Simulation summary

Q: What does DFT-PBE give for lithium incorporated on the zinc sublattice (Li_Zn) in cubic Laves phase MgZn2 (1 in 16) (remark: doubtful: the k-mesh, or the interpolation on it, may be too coarse)?
A: The mean density of states in a window of roughly ±0.4 eV centred on E_F is 0.288 states/eV per atom.

Task: estimate the DFT-PBEsol result for the hexagonal Cl3Gd(0001) surface (8.1 Å film) (remark: doubtful: it includes the strain energy of another functional's geometry).
Answer: surface energy σ 0.37 J/m2

Q: What does HSE06@PBE give for the GeSi2(11-20) surface [P-3m1, #164] (7.8 Å film, hydrogen-capped)?
A: The calculated band-gap energy is 1.83 eV.

Task: estimate the SevenNet-0 (machine-learned potential) result for the (001) facet of stishovite (O2Si) (8.1 Å film).
Answer: surface energy σ 2.50 J/m2
As measured, O2Si (phase not stated) has a mean surface energy of 0.287 J/m².

Q: What does DFT-PBE give for Ge2Pd3SiTaTi2 [Pm, #6]?
A: The mean density of states in a window of roughly ±0.4 eV centred on E_F is 0.586 states/eV per atom.

Q: What does DFT-PBE give for the Hg5SSe2Te2(11-20) surface [R3m, #160] (6.6 Å film) (remark: doubtful: it includes the strain energy of another functional's geometry)?
A: The surface energy σ is 0.11 J/m2.

Q: What does PBEsol+D3(BJ) give for the (100) surface of θ-Al2O3 [C2/m] (5.8 Å film) (remark: doubtful: it includes the strain energy of another functional's geometry)?
A: The surface energy σ is 1.32 J/m2.
Experimentally, Al2O3 (phase not stated) has a mean surface energy of 0.905 J/m² (polycrystal).

Q: What does DFT-PBE give for the NiPt2Te3(001) surface [C2/m, #12] (7.6 Å film)?
A: The work function φ is 4.64 eV.